Computed values

bare (0001)-oriented cobalt surface, surface Co atom (bonded to 9 Co, and to Cl of the adsorbate; 0.1 Å above the adsorbate-free surface's top heavy atom; one of 2 alike) beside intact adsorbed MoO2Cl2, coverage = 1.19/nm2
functional: PBEsol ΔSCF on r2SCAN+rVV10 geometries
remark: its lab check passed, but had no case like this; partly dissociated, with a bond stretched by over 18%; its calibration, in a metal, may not carry over; at best metastable, as a reacted form is lower; about the mean of a spin-split line
Co 2p3/2 core-level binding energy relative to E_F (calibrated against one experimental peak): 778.13 eV